First-principles data

DFT (LDA) predicts that a two-dimensional (2D) nanosheet of Sn$_{2}$SSe [P2$_{1}$/m] (thickness of 2 layers) has an ionization energy of 4.57 eV. When Mn3SnN (T1 tetragonal (c/a > 1)) is measured, the ordered moment is 3.5 μB (for Mn, Mn(III) site, approximate, preliminary data, neutron diffraction). PBE+rVV10L gives Mn3SnN [R-3m] a density of electronic states g(E) within roughly 0.4 eV on either side of the Fermi level of 0.689 states/eV per atom and a largest on-site spin moment of 2.595 μB. r2SCAN+rVV10 gives a sheet of SnPtS2Se2 [C2/m] (2 layers) a calculated electronic band gap of 0.92 eV. DFT-r2SCAN gives a neutral Sb vacancy defect in NiFeSb [R3m] (periodic cell with 24 atoms) a mean outward relaxation of the nearest neighbours around the defect of 0.025 angstrom and a largest displacement magnitude among host-lattice atoms of 0.116 angstrom. DFT-PBEsol predicts that the SnGe$_{4}$Se$_{2}$Te$_{3}$(010) surface [Cm] (4.1 Å thick) has a surface formation energy of 0.28 J m⁻². DFT-PBEsol predicts that the Pt$_{2}$GeSi(010) surface [P2$_{1}$/m] (3.6 Å thick) has a surface formation energy of 1.15 J m⁻². DFT-PBEsol predicts that Cs2BrCl [P4/mmm] has a relative permittivity ε$_{r}$ (electronic contribution, averaged over directions) of 3.074, a polarization-averaged long-wavelength refractive index of 1.753 and a Δn (n$_{e}$ − n$_{o}$) of 0.003. PET-OMat-S (machine-learned potential) predicts that YbBiSb [Amm2] has a volume per atom of 28.1 A^3/atom. RPBE gives the (001) surface of ZnP2O6 [C2/c] (7.1 Å film) an electron affinity (EA) of 4.50 eV. DFT-PBEsol gives a Sn-on-Bi substitution in Li$_{6}$SbBi [R-3m] (-0.5% biaxial strain in the (0001) plane (cubic {111}), 1 in 4 substituted) (remark: doubtful) a net spin magnetization integrated over the cell of 0.389 μB and a largest on-site spin moment of 0.039 μB. DFT-PBEsol predicts that the Ge$_{2}$Si$_{3}$(100) surface [C2/m] (H-terminated 9.8 Å slab) has a centre-to-centre vertical distance between the film's highest and lowest atoms other than hydrogen of 7.848 angstrom and a closest contact distance among atoms other than hydrogen of 2.347 angstrom. DFT-PBE predicts that neutral antisite P on the In sublattice in In$_{4}$P$_{3}$N [P-43m] (periodic cell with 32 atoms) has a mean outward relaxation of the nearest neighbours around the defect of -0.045 angstrom and a largest displacement magnitude among host-lattice atoms of 0.334 angstrom. DFT-PBEsol gives inverse perovskite Ca$_{3}$SnO (remark: doubtful) an arithmetic mean of the Voigt and Reuss shear moduli of 48.32 GPa, a Young's modulus E in the Hill approximation of 114.3 GPa, a C$_{11}$ of 114.8 GPa, a C$_{12}$ of 32.77 GPa, a C$_{44}$ of 53.92 GPa and a Hill-averaged Poisson ratio of 0.183. PET-MAD-S 1.6 (machine-learned potential) predicts that the Pt$_{2}$CuAl$_{6}$(10-10) surface [P-3m1] (7.2 Å thick) has a surface formation energy of 1.70 J m⁻². DFT-PBEsol gives the (10-10) surface of ZrTaC2 [R-3m] (5.6 Å film) a density of electronic states g(E) within roughly 0.2 eV on either side of the Fermi level of 0.550 states/eV per atom. In the lab, undoped LaAlO3 (perovskite, R-3c) shows a band gap of 5.6 eV. DFT-PBEsol gives a Sr-on-La substitution in rhombohedral LaAlO$_{3}$ [R-3c] (25% Sr doping) a calculated maximum gap around the Fermi energy of 3.769 eV and a calculated E$_{LUMO}$ − E$_{HOMO}$ of 0.000 eV.